Cs2MgBr4 (I4/mmm), (100) surface, 10.7 Å film / GGA-PBEsol / ionisation energy 5.44 eV